| Crystal | System | Functional | Remark | Result |
|---|---|---|---|---|
| amorphous indium gallium zinc oxide with an atomic ratio of In:Ga:Zn = 2:1:3 | O atom (bonded to 1 In and 2 Ga; 2.56 Å from the defect) at interstitial H (charge -1; as a hydroxyl; nearest metals Zn at 2.5 Å, Zn at 2.6 Å, In at 2.8 Å, Ga at 3.0 Å and In at 3.2 Å) | r2SCAN | not checked against measurements; a learned potential made the glass; it may ionize in a larger cell; metals trap two of the electrons, and in HSE06 such forms are almost never as stable as charge +1; includes a lasting rearrangement of the glass; without the cell's charged background, about 0.2 eV higher per unit of positive charge; with the core hole its sign may differ | initial-state ΔBE(O 1s) vs. the O mean in the defect-free film 0.28 eV; initial-state ΔBE(O 1s) vs. the same atom without the defect 0.18 eV |
| indium gallium oxide (amorphous, 2 In per 1 Ga) | O atom (neighbours Ga at 1.86 Å (which has 4 O), Ga at 2.08 Å (4 O), In at 2.13 Å (5 O), In at 2.47 Å (6 O); 2.46 Å from the defect) at an O vacancy (charge 0; the missing O was bonded to 1 In and 2 Ga; nearest metals In at 1.8 Å, Ga at 1.8 Å, Ga at 2.7 Å, Ga at 3.0 Å and In at 3.6 Å) | r2SCAN | not checked against measurements; a learned potential made the glass; the structure isn't a minimum in HSE06; it may ionize in a larger cell; with the core hole its sign may differ | initial-state ΔBE(O 1s) vs. the O mean in the defect-free film 0.47 eV; initial-state ΔBE(O 1s) vs. the same atom without the defect 0.54 eV |
| amorphous In-Ga oxide (In:Ga = 1:5) | O atom (neighbours Ga at 1.85 Å (which has 4 O), Ga at 1.91 Å (5 O), In at 2.10 Å (5 O); 3.71 Å from the defect) at an O vacancy holding one H (charge -1; as H on metal; the missing O was bonded to 1 In and 2 Ga; nearest metals Ga at 1.7 Å, In at 1.8 Å, Ga at 2.2 Å, Ga at 3.2 Å and Ga at 3.3 Å) | r2SCAN | not checked against measurements; a learned potential made the glass; metals trap two of the electrons, and in HSE06 such forms are almost never as stable as charge +1; without the cell's charged background, about 0.2 eV higher per unit of positive charge; with the core hole its sign may differ | initial-state ΔBE(O 1s) vs. the O mean in the defect-free film -0.13 eV; initial-state ΔBE(O 1s) vs. the same atom without the defect -0.69 eV |
| indium zinc oxide (amorphous, 1 In per 3 Zn) | O atom (bonded to 2 In and 2 Zn; 3.14 Å from the defect) at an O vacancy (charge 0; the missing O was bonded to 4 Zn; nearest metals Zn at 1.6 Å, Zn at 1.8 Å, Zn at 1.9 Å, Zn at 2.1 Å and Zn at 3.5 Å) | r2SCAN | not checked against measurements; a learned potential made the glass; with the core hole its sign may differ | initial-state ΔBE(O 1s) vs. the O mean in the defect-free film 0.03 eV; initial-state ΔBE(O 1s) vs. the same atom without the defect 0.24 eV |
| amorphous-phase In₂O₃ | O atom (bonded to 4 In; 3.55 Å from the defect) at an O vacancy (charge 0; the missing O was bonded to 4 In; nearest metals In at 2.0 Å, In at 2.1 Å, In at 2.3 Å, In at 2.8 Å and In at 3.4 Å) | r2SCAN | not checked against measurements; a learned potential made the glass; the structure isn't a minimum in HSE06; it may ionize in a larger cell; with the core hole its sign may differ | initial-state ΔBE(O 1s) vs. the O mean in the defect-free film 0.34 eV; initial-state ΔBE(O 1s) vs. the same atom without the defect 0.16 eV |
| amorphous indium gallium zinc oxide with an atomic ratio of In:Ga:Zn = 1:4:1 | O atom (bonded to 2 Ga and 1 Zn; 3.99 Å from the defect) at interstitial H (charge -1; as a hydroxyl; nearest metals Ga at 2.3 Å, Ga at 2.5 Å, Ga at 2.5 Å, Ga at 2.6 Å and Ga at 2.7 Å) | r2SCAN | not checked against measurements; a learned potential made the glass; it may ionize in a larger cell; metals trap two of the electrons, and in HSE06 such forms are almost never as stable as charge +1; without the cell's charged background, about 0.2 eV higher per unit of positive charge; with the core hole its sign may differ | initial-state ΔBE(O 1s) vs. the O mean in the defect-free film 0.04 eV; initial-state ΔBE(O 1s) vs. the same atom without the defect 0.56 eV |
| amorphous indium gallium zinc oxide with an atomic ratio of In:Ga:Zn = 2:1:2 | O atom (bonded to 1 In, 1 Ga and 2 Zn; to 1 Ga and 2 Zn without the defect; 3.21 Å from the defect) at an O vacancy holding one H (charge +1; as H on metal; the missing O was bonded to 1 In and 3 Zn; nearest metals Zn at 1.9 Å, Zn at 2.3 Å, Zn at 2.5 Å, In at 2.8 Å and Zn at 3.8 Å) | r2SCAN | not checked against measurements; a learned potential made the glass; without the cell's charged background, about 0.2 eV higher per unit of positive charge; with the core hole its sign may differ | initial-state ΔBE(O 1s) vs. the O mean in the defect-free film 0.69 eV; initial-state ΔBE(O 1s) vs. the same atom without the defect 0.33 eV |
| indium zinc oxide (amorphous, 5 In per 1 Zn) | O atom (bonded to 3 In; 3.17 Å from the defect) at an O vacancy (charge 0; the missing O was bonded to 3 In; nearest metals In at 1.6 Å, In at 1.7 Å, In at 2.0 Å and In at 3.8 Å) | r2SCAN | not checked against measurements; a learned potential made the glass; with the core hole its sign may differ | initial-state ΔBE(O 1s) vs. the O mean in the defect-free film 0.27 eV; initial-state ΔBE(O 1s) vs. the same atom without the defect 0.27 eV |
| gallium zinc oxide (amorphous, 2 Ga per 1 Zn) | O atom (bonded to 2 Ga and 1 Zn; 3.55 Å from the defect) at interstitial H (charge -1; as H on metal; nearest metals Ga at 1.6 Å, Ga at 2.5 Å, Zn at 2.6 Å, Ga at 2.9 Å and Ga at 3.1 Å) | r2SCAN | not checked against measurements; a learned potential made the glass; usually not the lowest form at this charge; without the cell's charged background, about 0.2 eV higher per unit of positive charge; with the core hole its sign may differ | initial-state ΔBE(O 1s) vs. the O mean in the defect-free film -0.35 eV; initial-state ΔBE(O 1s) vs. the same atom without the defect -0.46 eV |
| InGaZnO₄ quenched into the amorphous state at 3 K ps⁻¹ | O atom (bonded to 1 Ga and 2 Zn; 3.08 Å from the defect) at an O vacancy with one H 2.9 Å away (charge -1; as H on metal; the missing O was bonded to 3 In; the metals nearest to the vacant site are In at 1.9 Å, In at 1.9 Å, In at 2.0 Å, Zn at 2.9 Å and Ga at 3.5 Å) | r2SCAN | not checked against measurements; a learned potential made the glass; metals trap two of the electrons, and in HSE06 such forms are almost never as stable as charge +1; includes a lasting rearrangement of the glass; without the cell's charged background, about 0.2 eV higher per unit of positive charge; with the core hole its sign may differ | initial-state ΔBE(O 1s) vs. the O mean in the defect-free film -0.20 eV; initial-state ΔBE(O 1s) vs. the same atom without the defect 0.10 eV |
| amorphous indium gallium zinc oxide with an atomic ratio of In:Ga:Zn = 2:3:1 | O atom (bonded to 1 In and 2 Ga; to 1 In and 3 Ga without the defect; 2.94 Å from the defect) at an O vacancy holding one H (charge +1; as H on metal; the missing O was bonded to 1 In, 1 Ga and 1 Zn; nearest metals In at 1.7 Å, Zn at 2.1 Å, Ga at 2.4 Å, In at 3.2 Å and In at 3.4 Å) | r2SCAN | not checked against measurements; a learned potential made the glass; includes a lasting rearrangement of the glass; without the cell's charged background, about 0.2 eV higher per unit of positive charge; with the core hole its sign may differ | initial-state ΔBE(O 1s) vs. the O mean in the defect-free film 0.13 eV; initial-state ΔBE(O 1s) vs. the same atom without the defect -0.35 eV |
| amorphous indium gallium zinc oxide with an atomic ratio of In:Ga:Zn = 1:2:1 | O atom (neighbours Ga at 1.84 Å (which has 4 O), Ga at 1.88 Å (5 O), In at 2.18 Å (5 O)), quenched structure 5, no defects | r2SCAN | not checked against measurements; a learned potential made the glass | initial-state ΔBE(O 1s) vs. the O mean in the defect-free film 0.08 eV |
| gallium zinc oxide (amorphous, 1 Ga per 2 Zn) | O atom (bonded to 2 Ga and 1 Zn; 3.48 Å from the defect) at interstitial H (charge +1; as a hydroxyl; nearest metals Zn at 2.4 Å, Zn at 2.5 Å, Zn at 2.6 Å, Zn at 3.2 Å and Zn at 3.2 Å) | r2SCAN | not checked against measurements; a learned potential made the glass; without the cell's charged background, about 0.2 eV higher per unit of positive charge; with the core hole its sign may differ | initial-state ΔBE(O 1s) vs. the O mean in the defect-free film -0.02 eV; initial-state ΔBE(O 1s) vs. the same atom without the defect -0.02 eV |
| amorphous In-Zn oxide (In:Zn = 1:2) | O atom (bonded to 1 In and 3 Zn; 3.08 Å from the defect) at interstitial H (charge -1; as H on metal; nearest metals Zn at 1.8 Å, In at 1.9 Å, In at 2.3 Å, Zn at 2.8 Å and Zn at 3.2 Å) | r2SCAN | not checked against measurements; a learned potential made the glass; usually not the lowest form at this charge; includes a lasting rearrangement of the glass; without the cell's charged background, about 0.2 eV higher per unit of positive charge; with the core hole its sign may differ | initial-state ΔBE(O 1s) vs. the O mean in the defect-free film 0.06 eV; initial-state ΔBE(O 1s) vs. the same atom without the defect -0.04 eV |
| amorphous In-Ga oxide (In:Ga = 1:1) | O atom (bonded to 1 In and 2 Ga; to 2 In and 2 Ga without the defect; 2.55 Å from the defect) at an O vacancy with one H 3.3 Å away (charge -1; as H on metal; the missing O was bonded to 1 In and 2 Ga; the metals nearest to the vacant site are In at 1.5 Å, Ga at 1.7 Å, Ga at 2.7 Å, Ga at 3.5 Å and In at 3.7 Å) | r2SCAN | not checked against measurements; a learned potential made the glass; metals trap two of the electrons, and in HSE06 such forms are almost never as stable as charge +1; without the cell's charged background, about 0.2 eV higher per unit of positive charge; with the core hole its sign may differ | initial-state ΔBE(O 1s) vs. the O mean in the defect-free film -0.19 eV; initial-state ΔBE(O 1s) vs. the same atom without the defect -0.29 eV |
| amorphous indium gallium zinc oxide with an atomic ratio of In:Ga:Zn = 1:3:2 | O atom (bonded to 1 In, 2 Ga and 1 Zn; 2.69 Å from the defect) at an O vacancy (charge +2; the missing O was bonded to 1 In, 1 Ga and 2 Zn; nearest metals Ga at 2.0 Å, Zn at 2.1 Å, Zn at 2.5 Å, In at 2.7 Å and Ga at 3.5 Å) | r2SCAN | not checked against measurements; a learned potential made the glass; includes a lasting rearrangement of the glass; without the cell's charged background, about 0.2 eV higher per unit of positive charge; with the core hole its sign may differ | initial-state ΔBE(O 1s) vs. the O mean in the defect-free film 0.36 eV; initial-state ΔBE(O 1s) vs. the same atom without the defect 0.84 eV |
| gallium zinc oxide (amorphous, 1 Ga per 5 Zn) | O atom (bonded to 1 Ga and 3 Zn; 2.49 Å from the defect) (the higher in shift of 2 such) at an O vacancy holding one H (charge +1; as H on metal; the missing O was bonded to 5 Zn; nearest metals Zn at 1.9 Å, Zn at 2.3 Å, Zn at 2.3 Å, Zn at 2.4 Å and Zn at 2.7 Å) | r2SCAN | not checked against measurements; a learned potential made the glass; without the cell's charged background, about 0.2 eV higher per unit of positive charge; with the core hole its sign may differ | initial-state ΔBE(O 1s) vs. the O mean in the defect-free film 0.51 eV; initial-state ΔBE(O 1s) vs. the same atom without the defect 0.34 eV |
| amorphous In-Zn oxide (In:Zn = 2:1) | O atom (bonded to 3 In and 1 Zn; 3.28 Å from the defect) at interstitial H (charge -1; as H on metal; nearest metals In at 1.8 Å, In at 1.9 Å, Zn at 2.9 Å, In at 3.0 Å and In at 3.2 Å) | r2SCAN | not checked against measurements; a learned potential made the glass; usually not the lowest form at this charge; without the cell's charged background, about 0.2 eV higher per unit of positive charge; with the core hole its sign may differ | initial-state ΔBE(O 1s) vs. the O mean in the defect-free film -0.20 eV; initial-state ΔBE(O 1s) vs. the same atom without the defect 0.07 eV |
| amorphous Ga-Zn oxide (Ga:Zn = 5:1) | O atom (bonded to 3 Ga; 3.68 Å from the defect) at interstitial H (charge -1; as a hydroxyl; nearest metals Ga at 2.5 Å, Ga at 2.8 Å, Ga at 2.8 Å, Ga at 2.8 Å and Zn at 3.2 Å) | r2SCAN | not checked against measurements; a learned potential made the glass; metals trap two of the electrons; without the cell's charged background, about 0.2 eV higher per unit of positive charge; with the core hole its sign may differ | initial-state ΔBE(O 1s) vs. the O mean in the defect-free film -0.68 eV; initial-state ΔBE(O 1s) vs. the same atom without the defect -0.43 eV |
| amorphous In-Ga-Zn oxide (In:Ga:Zn = 10:1:1) | O atom (bonded to 3 In; to 3 In and 1 Zn without the defect; 2.25 Å from the defect) at an O vacancy (charge +2; the missing O was bonded to 4 In; nearest metals In at 2.1 Å, In at 2.4 Å, In at 2.4 Å, In at 2.7 Å and In at 3.6 Å) | r2SCAN | not checked against measurements; a learned potential made the glass; without the cell's charged background, about 0.2 eV higher per unit of positive charge; with the core hole its sign may differ | initial-state ΔBE(O 1s) vs. the O mean in the defect-free film 0.40 eV; initial-state ΔBE(O 1s) vs. the same atom without the defect 0.30 eV |
| amorphous indium gallium zinc oxide with an atomic ratio of In:Ga:Zn = 1:1:2 | O atom (bonded to 1 In, 1 Ga and 1 Zn; 3.27 Å from the defect) at an O vacancy (charge 0; the missing O was bonded to 1 Ga and 2 Zn; nearest metals Zn at 1.6 Å, Ga at 1.6 Å, Zn at 2.1 Å, Zn at 3.3 Å and Ga at 3.3 Å) | r2SCAN | not checked against measurements; a learned potential made the glass; includes a lasting rearrangement of the glass; with the core hole its sign may differ | initial-state ΔBE(O 1s) vs. the O mean in the defect-free film -0.10 eV; initial-state ΔBE(O 1s) vs. the same atom without the defect -0.06 eV |
| gallium zinc oxide (amorphous, 1 Ga per 1 Zn) | O atom (bonded to 2 Ga and 1 Zn; 3.37 Å from the defect) at an O vacancy (charge +2; the missing O was bonded to 4 Zn; nearest metals Zn at 1.8 Å, Zn at 2.1 Å, Zn at 2.4 Å, Zn at 2.5 Å and Ga at 3.0 Å) | r2SCAN | not checked against measurements; a learned potential made the glass; without the cell's charged background, about 0.2 eV higher per unit of positive charge; with the core hole its sign may differ | initial-state ΔBE(O 1s) vs. the O mean in the defect-free film -0.04 eV; initial-state ΔBE(O 1s) vs. the same atom without the defect -0.25 eV |
| amorphous Ga2O3 | O atom (bonded to 3 Ga; 3.15 Å from the defect) at interstitial H (charge +1; as a hydroxyl; nearest metals Ga at 2.5 Å, Ga at 2.5 Å, Ga at 2.7 Å, Ga at 2.9 Å and Ga at 3.1 Å) | r2SCAN | not checked against measurements; a learned potential made the glass; without the cell's charged background, about 0.2 eV higher per unit of positive charge; with the core hole its sign may differ | initial-state ΔBE(O 1s) vs. the O mean in the defect-free film -0.25 eV; initial-state ΔBE(O 1s) vs. the same atom without the defect 0.06 eV |
| amorphous indium gallium zinc oxide with an atomic ratio of In:Ga:Zn = 5:1:6 | O atom (bonded to 2 In and 2 Zn; 3.35 Å from the defect) at interstitial H (charge +1; as a hydroxyl; nearest metals Zn at 2.4 Å, Zn at 2.4 Å, In at 2.6 Å, Ga at 2.7 Å and In at 2.9 Å) | r2SCAN | not checked against measurements; a learned potential made the glass; without the cell's charged background, about 0.2 eV higher per unit of positive charge; with the core hole its sign may differ | initial-state ΔBE(O 1s) vs. the O mean in the defect-free film -0.08 eV; initial-state ΔBE(O 1s) vs. the same atom without the defect 0.04 eV |